DFT results

crystal & space group & case & functional & remark & result \\
\hline
AlB2-type VB$_2$ & P6/mmm, hexagonal & vanadium-site Ru (Ru$_{\mathrm{V}}$), 1 out of 8 & LDA & - & electronic density of states near the Fermi level (within about 0.4 eV) 0.464 states/eV per atom \\
ZrAg5 & P4/mmm & Mg substituting for Ag (site 3 of 3), 1 in 20 & r²SCAN & - & lattice parameter along the a axis 2.980 Å; unit-cell edge length c 12.28 Å; average bond length at the dopant site (12 nearest neighbors) 2.995 Å; change in average atomic volume 0.428 % \\
(110) intermetallic IrCoPtAl surface & P4mm, tetragonal & 5.9 Å thick film & HISS & - & net magnetic moment μ 0.68 μB/atom \\
Hg$_2$Zn$_5$S$_6$Se & Cm, monoclinic & - & SevenNet-l3i5+D3(BJ) (machine-learned potential) & - & E$_f$ -0.65 eV per atom \\
Ta$_5$Al$_3$C (tantalum aluminum carbide) & P$\bar{3}$1m, trigonal & Al-site Zn (ZnAl), 1 out of 18 & r²SCAN & - & lattice parameter along the a axis 7.756 Å; unit-cell edge length c 5.313 Å; average bond length at the dopant site (11 nearest neighbors) 2.821 Å; change in average atomic volume -0.161 % \\
MgPSe$_3$ & - & P-site Si (SiP) in a sheet, dopant: Si, 25% & HSE06 & - & computed widest band gap in the vicinity of the Fermi level 3.050 eV; computed gap between the highest occupied and lowest unoccupied levels 0.000 eV \\
TiBiSe$_2$ (titanium bismuth selenide) & P$\bar{6}$m2, hexagonal & (11$\bar{2}$0)-oriented surface, 5.2 Å thick film & SevenNet-l3i5 (machine-learned potential) & - & surface energy γ 0.53 J m⁻² \\
intermetallic CaIn$_6$Sn & P4/mmm, tetragonal & - & r²SCAN & doubtful & electronic density of states near the Fermi level (within about 0.4 eV) 0.409 states/eV per atom \\